formula  system  theory  remark  total ionisation cross section σ_ion for 12 eV electrons [Å²]  total ionisation cross section σ_ion for 15 eV electrons [Å²]  total ionisation cross section σ_ion for 20 eV electrons [Å²]  total ionisation cross section σ_ion for 30 eV electrons [Å²]  total ionisation cross section σ_ion for 50 eV electrons [Å²]  total ionisation cross section σ_ion for 70 eV electrons [Å²]
gaseous OsO2F  name: fluorodioxoosmium  binary-encounter-Bethe (BEB) theory on Hartree-Fock orbitals with an ωB97M-V threshold  not checked against measurements; its ionization threshold is unsure; Hartree-Fock's electronic state may differ from DFT's  0.0612  0.338  1.37  3.70  6.05  6.95
gaseous SiHMe(OEt)2  name: diethoxy(methyl)silane (DEMS)  binary-encounter-Bethe (BEB) theory on Hartree-Fock orbitals with an ωB97M-V threshold  not checked against measurements  0.221  1.38  5.34  11.8  17.5  19.0
gaseous CuClBr  name: bromochlorocopper  binary-encounter-Bethe (BEB) theory on Hartree-Fock orbitals with an ωB97M-V threshold  not checked against measurements; Hartree-Fock's electronic state may differ from DFT's  0.400  1.84  4.29  7.25  9.53  9.88
gaseous GaCl2(OMe)  name: dichloro(methoxo)gallium  binary-encounter-Bethe (BEB) theory on Hartree-Fock orbitals with an ωB97M-V threshold  not checked against measurements  0.0987  1.13  3.88  7.92  11.5  12.4